First-principles data

With GGA-PBEsol, we obtain for SrCa2Sc4O9 (space group R32) (remark: doubtful) a hole mass (harmonic mean over directions) of 2.468 m_e.
Calculations on Zn2B2SiO7 (space group P-421m) with SCAN (remark: doubtful) yield a hole mass (harmonic mean over directions) of 8.548 m_e.
With GLLB-SC, we obtain for Ga6PAs5 (space group C2) (+1% uniaxial strain along [100]) a hole mass (harmonic mean over directions) of 0.130 m_e.
Calculations on CH7N7O4 (space group Pc) with rVV10 (remark: doubtful) yield a hole mass (harmonic mean over directions) of 4.508 m_e.